Calculated properties

* Au2GaSnSr (I-4m2): hybrid DFT (HSE06) ΔHf -0.52 eV/atom